Simulation summary

crystal & space group & system & theory & remark & result & measured \\
\hline
BaRhO6I & P312 & - & B1WC & - & calculated band gap Eg 3.18 eV & - \\
SrAsH & R3m, rhombohedral & biaxially strained by +1.5% in the (0001) plane & HSE & - & a 4.841 Å; cell parameter along the c axis 10.10 Å; density ρ 3.975 g/cm^3; mean nearest-neighbour (NN) spacing 1.962 Å; shortest As nearest-neighbour distance 1.544 Å; maximum distance from As to its first-shell neighbors 1.544 Å & - \\
LaPtPd2Ga2 & Cmmm, orthorhombic & (010)-plane biaxial strain: -3.6%, cell clamped out of plane & r²SCAN & - & DOS within ~0.2 eV of EF 0.430 states/eV per atom; E(ε) − E(0) 54.61 meV per atom; mean in-plane stress (negative in compression) -14.52 GPa & - \\
Sc4PtAuAg6 & I4mm, tetragonal & - & GGA-PBEsol & - & lowest zone-centre optic mode frequency (negative when imaginary) 46.86 cm^-1 & - \\
LaAlSe2 & Cm, monoclinic & 3 GPa & evGW0@r2SCAN & doubtful & calculated band gap Eg 1.11 eV & - \\
ordered AgBa0.5Sr0.25Ca0.25Bi & C2/m, monoclinic & - & r²SCAN & - & V/N 30.9 Å³ per atom & - \\
ordered W0.75Mo0.25S2 & Imm2, orthorhombic & - & optB86b-vdW & - & hole effective mass (harmonic mean over directions) 0.731 m₀ & - \\
Mo3Ru2Cu3 & R32, rhombohedral & - & MACE-MPA-0 (machine-learned potential) & - & ΔHf 0.25 eV/atom & - \\
MgPbZn4Te6 & P3m1 & - & GGA-PBEsol & - & V/N 31.1 Å³ per atom & - \\
Tl2VCl5Br & I4mm, tetragonal & - & GGA-PBEsol & - & V/N 25.0 Å³ per atom & - \\
Co7Pd & Imm2 & - & EAM (force field) & - & V/N 11.7 Å³ per atom & - \\
R-Nb2O5 & C2/m & +1.5% biaxial strain in the (100) plane, other dimensions held & r²SCAN & - & calculated band gap Eg 2.79 eV & Nb2O5 (phase not stated): band gap 3.4 eV (n-type) \\
C4Cl3CoO4Ge & R3 & at 2 GPa & rev-vdW-DF2 & - & calculated band gap Eg 2.91 eV & - \\
As2O3 & R3m & - & AFQMC & - & cohesive energy of the solid 4.080 eV/atom & As2O3 (phase not stated): cohesive energy 4.16 eV per atom (heats of formation) \\
alpha-TeO2 & - & (001)-plane biaxial strain: +3%, cell clamped out of plane & SCAN+rVV10 & - & strong-absorption edge at α = 10 × 10⁴ cm⁻¹ 3.550 eV; reflectivity R(λ = 589 nm) 18.03 %; 589 nm refractive index 2.476; extinction coefficient at 589 nm 0.000; 193 nm refractive index 1.769; extinction coefficient at 193 nm 1.292 & unstrained TeO2 (P41212): refractive index 2.35 \\
Hf2Ge & I4/mcm & -1.6% biaxial strain in the (110) plane & WC & - & DOS within ~0.2 eV of EF 0.413 states/eV per atom & - \\